Calculated properties

Compound & Theory & Magnetic moment [μB per atom] \\
\hline
ThCr2Si2-type SmCo2P2 & BEEF-vdW & 1.43 \\